DFT results

According to r2SCAN+rVV10, ScAsS (Pnma) (temperature: 300) (remark: without scattering by electrons) has a lattice thermal conductivity in its best direction at 300 K by the Boltzmann equation in r2SCAN of 13.35 W/(m K), a mean lattice thermal conductivity with one isotope of each element at 300 K by the Boltzmann equation in r2SCAN of 9.87 W/(m K), a lattice thermal conductivity along a at 300 K by the Boltzmann equation in r2SCAN of 3.49 W/(m K), a lattice thermal conductivity along b at 300 K by the Boltzmann equation in r2SCAN of 13.35 W/(m K) and a lattice thermal conductivity along c at 300 K by the Boltzmann equation in r2SCAN of 12.66 W/(m K).
According to r2SCAN, Ga₄ZnAs₄S (No. 160) has a lattice thermal conductivity in its best direction at 300 K by the Boltzmann equation in r2SCAN of 22.29 W/(m K).
According to r2SCAN, Li₈SiO₆ (octalithium silicate) (No. 185) has a lattice thermal conductivity in its best direction at 300 K by the Boltzmann equation in r2SCAN of 9.04 W/(m K).
At the r2SCAN level, In₃CuP₂S₂ (No. 42) (temperature: 300) shows a lattice thermal conductivity in its best direction at 300 K by the Boltzmann equation in r2SCAN of 9.89 W/(m K), a mean lattice thermal conductivity with one isotope of each element at 300 K by the Boltzmann equation in r2SCAN of 8.98 W/(m K), a share of the heat-carrying phonons' scattering that is by four-phonon collisions at 300 K by the Boltzmann equation in r2SCAN of 14.5 %, a free path beyond which half of the heat is carried at 300 K by the Boltzmann equation in r2SCAN of 167.6 nm, a lattice thermal conductivity along a at 300 K by the Boltzmann equation in r2SCAN of 9.89 W/(m K) and a lattice thermal conductivity along b at 300 K by the Boltzmann equation in r2SCAN of 8.16 W/(m K).
According to r2SCAN+rVV10, coesite (silicon(IV) oxide) has a lattice thermal conductivity in its best direction at 300 K by the Boltzmann equation in r2SCAN of 10.44 W/(m K).
At the r2SCAN level, GaY₂Te (No. 166) (temperature: 300) (remark: without scattering by electrons; metallic, and in good metals electrons carry most of the heat; the lattice part leaves out scattering by electrons, so may be too high) shows a lattice thermal conductivity in its best direction at 300 K by the Boltzmann equation in r2SCAN of 10.25 W/(m K), a mean lattice thermal conductivity with one isotope of each element at 300 K by the Boltzmann equation in r2SCAN of 9.00 W/(m K), a lattice thermal conductivity along a at 300 K by the Boltzmann equation in r2SCAN of 8.22 W/(m K), a lattice thermal conductivity along b at 300 K by the Boltzmann equation in r2SCAN of 8.22 W/(m K) and a lattice thermal conductivity along c at 300 K by the Boltzmann equation in r2SCAN of 10.25 W/(m K).
According to r2SCAN+rVV10, SnCd₂SiP₄ (No. 82) has a lattice thermal conductivity in its best direction at 300 K by the Boltzmann equation in r2SCAN of 12.53 W/(m K).
According to r2SCAN+rVV10, Cd4ZnSe5 (R3m) has a lattice thermal conductivity in its best direction at 300 K by the Boltzmann equation in r2SCAN of 4.22 W/(m K).
According to r2SCAN, Ga₅AgS₈ (No. 111) has a lattice thermal conductivity in its best direction at 300 K by the Boltzmann equation in r2SCAN of 5.30 W/(m K).
At the r2SCAN level, SnCdLi₂Te₄ (No. 82) shows a lattice thermal conductivity in its best direction at 300 K by the Boltzmann equation in r2SCAN of 3.47 W/(m K) and a rise in the lattice thermal conductivity in r2SCAN at 300 K with one isotope of each element of 1.4 %.
At the r2SCAN+rVV10 level, YLa₃S₆ (No. 148) shows a lattice thermal conductivity in its best direction at 300 K by the Boltzmann equation in r2SCAN of 3.94 W/(m K).
At the r2SCAN+rVV10 level, SrGaGeH (P3m1) shows a lattice thermal conductivity in its best direction at 300 K by the Boltzmann equation in r2SCAN of 10.81 W/(m K).
According to r2SCAN+rVV10, Zn₃HgTe₄ (No. 31) has a lattice thermal conductivity in its best direction at 300 K by the Boltzmann equation in r2SCAN of 2.89 W/(m K).
At the r2SCAN level, lapieite (NiCuSbS₃) shows a lattice thermal conductivity in its best direction at 300 K by the Boltzmann equation in r2SCAN of 3.85 W/(m K).
According to r2SCAN, Mg₃SeS₂ (No. 9) has a lattice thermal conductivity in its best direction at 300 K by the Boltzmann equation in r2SCAN of 14.75 W/(m K).
At the r2SCAN level, LHO pyrochlore (temperature: 300) shows a lattice thermal conductivity in its best direction at 300 K by the Boltzmann equation in r2SCAN of 2.83 W/(m K), a mean lattice thermal conductivity with one isotope of each element at 300 K by the Boltzmann equation in r2SCAN of 2.83 W/(m K), a share of the heat-carrying phonons' scattering that is by four-phonon collisions at 300 K by the Boltzmann equation in r2SCAN of 13.7 %, a free path beyond which half of the heat is carried at 300 K by the Boltzmann equation in r2SCAN of 20.1 nm, a lattice thermal conductivity along a at 300 K by the Boltzmann equation in r2SCAN of 2.83 W/(m K) and a lattice thermal conductivity along b at 300 K by the Boltzmann equation in r2SCAN of 2.83 W/(m K).
At the r2SCAN level, Zn2VN3 (Cmc21) shows a lattice thermal conductivity in its best direction at 300 K by the Boltzmann equation in r2SCAN of 28.70 W/(m K).
According to r2SCAN+rVV10, Zn3BeS4 (I-42m) (temperature: 300) has a lattice thermal conductivity in its best direction at 300 K by the Boltzmann equation in r2SCAN of 19.74 W/(m K), a mean lattice thermal conductivity with one isotope of each element at 300 K by the Boltzmann equation in r2SCAN of 20.69 W/(m K), a share of the heat-carrying phonons' scattering that is by four-phonon collisions at 300 K by the Boltzmann equation in r2SCAN of 9.7 %, a free path beyond which half of the heat is carried at 300 K by the Boltzmann equation in r2SCAN of 263.9 nm, a lattice thermal conductivity along a at 300 K by the Boltzmann equation in r2SCAN of 19.28 W/(m K) and a lattice thermal conductivity along b at 300 K by the Boltzmann equation in r2SCAN of 19.28 W/(m K).
According to r2SCAN+rVV10, Sn₂ZnBeAs₄ (No. 121) has a lattice thermal conductivity in its best direction at 300 K by the Boltzmann equation in r2SCAN of 21.88 W/(m K) and a rise in the lattice thermal conductivity in r2SCAN with dispersion forces at 300 K with one isotope of each element of 5.4 %.
According to r2SCAN, α-Zn2V2O7 (C2/c) has a lattice thermal conductivity in its best direction at 300 K by the Boltzmann equation in r2SCAN of 2.76 W/(m K).
At the r2SCAN+rVV10 level, PbIn2S4 (Pnma) shows a lattice thermal conductivity in its best direction at 300 K by the Boltzmann equation in r2SCAN of 1.07 W/(m K).
According to r2SCAN, stannite AZTS (temperature: 300) has a lattice thermal conductivity in its best direction at 300 K by the Boltzmann equation in r2SCAN of 1.60 W/(m K), a mean lattice thermal conductivity with one isotope of each element at 300 K by the Boltzmann equation in r2SCAN of 1.34 W/(m K), a share of the heat-carrying phonons' scattering that is by four-phonon collisions at 300 K by the Boltzmann equation in r2SCAN of 31.2 %, a free path beyond which half of the heat is carried at 300 K by the Boltzmann equation in r2SCAN of 7.3 nm, a lattice thermal conductivity along a at 300 K by the Boltzmann equation in r2SCAN of 1.60 W/(m K) and a lattice thermal conductivity along b at 300 K by the Boltzmann equation in r2SCAN of 1.60 W/(m K).
At the r2SCAN level, CuZn2InSe4 (I-42m) shows a lattice thermal conductivity in its best direction at 300 K by the Boltzmann equation in r2SCAN of 8.28 W/(m K) and a rise in the lattice thermal conductivity in r2SCAN at 300 K with one isotope of each element of 1.34 %.
According to r2SCAN+rVV10, Bi₂Sr₅Te₂S₆ (No. 164) has a lattice thermal conductivity in its best direction at 300 K by the Boltzmann equation in r2SCAN of 3.44 W/(m K).